{"compound": "orthorhombic CaLaGe₃", "space_group": "Cmcm", "method": "DFT-r2SCAN", "magnetic moment [μB/atom]": 0.00}
{"compound": "Mg2AuInTe4", "space_group": "I-42m", "method": "r2SCAN+rVV10", "magnetic moment [μB/atom]": 0.00}
{"compound": "tetragonal FeGa₂Al₆", "space_group": "I4/mmm", "method": "DFT-r2SCAN", "magnetic moment [μB/atom]": 0.00}
{"compound": "cubic Lu₃Al₅O₁₂", "space_group": "Ia3̄d", "method": "DFT-HSE06", "magnetic moment [μB/atom]": 0.00}
{"compound": "hexagonal Zr₉Mo₄B", "space_group": "P6₃/mmc", "method": "DFT-r2SCAN", "magnetic moment [μB/atom]": 0.00}
{"compound": "tetragonal LaPtGe", "space_group": "I4₁md", "method": "DFT-r2SCAN", "magnetic moment [μB/atom]": 0.00}
{"compound": "orthorhombic Rb₂Bi₃", "space_group": "Fmmm", "method": "r2SCAN+rVV10", "magnetic moment [μB/atom]": 0.00}
{"compound": "monoclinic Pb₈Zr₅Ti₃O₂₄", "space_group": "Pm", "method": "DFT-r2SCAN", "magnetic moment [μB/atom]": 0.00}
{"compound": "monoclinic Mg₇HgZn₅₆O₆₄", "space_group": "Cm", "method": "DFT-r2SCAN", "magnetic moment [μB/atom]": 0.00}
{"compound": "Sr24CoIr7O48", "space_group": "P-1", "method": "DFT-r2SCAN", "remark": "the magnetic order is undecided", "magnetic moment [μB/atom]": 0.01}
{"compound": "Co4RuAl", "space_group": "C2/m", "method": "DFT-r2SCAN", "magnetic moment [μB/atom]": 1.41}
{"compound": "rhombohedral Fe₄Al₃", "space_group": "R3̄m", "method": "DFT-r2SCAN", "magnetic moment [μB/atom]": 1.35}